triclinic Cd2FeGeO4 (space group P1) / r²SCAN+U / formation energy per atom: -1.32 eV atom⁻¹
orthorhombic Bi2InNbO7 (bismuth indium niobium oxide) (space group Imma) / DFT-r2SCAN / formation energy per atom: -1.92 eV atom⁻¹
monoclinic MnIrPt6 intermetallic (space group C2/m) / DFT-r2SCAN / formation energy per atom: -0.19 eV atom⁻¹
hexagonal ScHBrCl (space group P-6m2) / r²SCAN+rVV10 / formation energy per atom: -1.71 eV atom⁻¹
tetragonal Ba2LaCu3O6 (barium lanthanum copper oxide) (space group P4/mmm) / r²SCAN+U / formation energy per atom: -2.16 eV atom⁻¹
orthorhombic Cu2TiSn intermetallic (space group Pmmn) / DFT-r2SCAN / formation energy per atom: -0.08 eV atom⁻¹
Tl3AgS2 (space group C2/m) / r²SCAN+rVV10 / formation energy per atom: -0.31 eV atom⁻¹
orthorhombic TlCaRhF6 (thallium calcium rhodium fluoride) (space group Imma) / DFT-r2SCAN / formation energy per atom: -2.62 eV atom⁻¹
monoclinic Cs2NpB2O7 (space group C2/c) / r²SCAN+U / formation energy per atom: -2.72 eV atom⁻¹
tetragonal BiAmO2Cl2 (space group P4mm) / DFT-r2SCAN / formation energy per atom: -2.19 eV atom⁻¹
hexagonal ZrRhSi (zirconium rhodium silicide) (space group P-62m) / DFT-r2SCAN / formation energy per atom: -1.12 eV atom⁻¹
tetragonal Tl2SnGeI6 (space group P4mm) / r²SCAN+rVV10 / formation energy per atom: -0.46 eV atom⁻¹
YCo3 (space group R-3m) / DFT-r2SCAN / formation energy per atom: -0.08 eV atom⁻¹
Ag3PdBr7 (space group Cm) / r²SCAN+rVV10 / formation energy per atom: -0.33 eV atom⁻¹
Mg4AuGa (space group P4/mmm) / DFT-r2SCAN / formation energy per atom: -0.27 eV atom⁻¹
monoclinic Bi3Mn2O7 (bismuth manganese oxide) (space group Cm) / r²SCAN+U / formation energy per atom: -1.57 eV atom⁻¹
trigonal AcGaIrO6 (actinium gallium iridium oxide) (space group P312) / DFT-r2SCAN / formation energy per atom: -1.98 eV atom⁻¹
Sr2Pd3Sb2 (space group P21/c) / r²SCAN+rVV10 / formation energy per atom: -0.81 eV atom⁻¹
rhombohedral Li3PaBr8 (lithium protactinium bromide) (space group R-3m) / r²SCAN+rVV10 / formation energy per atom: -1.61 eV atom⁻¹
trigonal CsCu2NiCl8 (cesium copper nickel chloride) (space group P-3) / r²SCAN+U+rVV10 / formation energy per atom: -0.93 eV atom⁻¹
Li5Ni7O12 (space group C2) / r²SCAN+U / formation energy per atom: -1.45 eV atom⁻¹
tetragonal Ti2Pt2InBi intermetallic (space group I-42d) / DFT-r2SCAN / formation energy per atom: -0.73 eV atom⁻¹
orthorhombic NbO2 (niobium oxide) (space group Pbca) / DFT-r2SCAN / formation energy per atom: -2.74 eV atom⁻¹; vs experiment: NbO2 (I41/a): formation enthalpy = -798.15 kJ/mol (298 K)
triclinic MgFe4(PO4)4 (space group P1) / r²SCAN+U / formation energy per atom: -2.25 eV atom⁻¹
trigonal Pu3BrCl7 (space group P3m1) / r²SCAN+rVV10 / formation energy per atom: -2.31 eV atom⁻¹
MnRhPt3 (space group Cmcm) / DFT-r2SCAN / formation energy per atom: -0.36 eV atom⁻¹
monoclinic CsHg5Cl11 (cesium mercury chloride) (space group C2/m) / r²SCAN+rVV10 / formation energy per atom: -1.05 eV atom⁻¹
orthorhombic Sr3CrN4 (strontium chromium nitride) (space group Pbca) / DFT-r2SCAN / formation energy per atom: -1.08 eV atom⁻¹
orthorhombic CsCdScF6 (cesium cadmium scandium fluoride) (space group Imma) / DFT-r2SCAN / formation energy per atom: -3.41 eV atom⁻¹
tetragonal K4NpS5 (potassium neptunium sulfide) (space group I4/m) / r²SCAN+rVV10 / formation energy per atom: -1.39 eV atom⁻¹
orthorhombic Mg6RhCu5 intermetallic (space group Cmmm) / DFT-r2SCAN / formation energy per atom: -0.14 eV atom⁻¹
orthorhombic Sc8In2Ga intermetallic (space group Immm) / DFT-r2SCAN / formation energy per atom: -0.32 eV atom⁻¹